First-principles data

Q: What does PBE+D3(BJ) give for Sb4SSe2Te3 in Cm (-1% biaxial strain in the (001) plane)?
A: The mean atomic volume is 28.0 A^3/atom.

Q: What does rev-vdW-DF2 give for ScB$_3$N$_4$ in Pmm2 (remark: doubtful)?
A: The electronic DOS in a window of about ±0.2 eV centered on the Fermi energy is 0.077 states/eV per atom.